Calculated properties

At the r2SCAN level, Au7In3 (P-1) shows a D(EF) of 0.30 per eV per atom.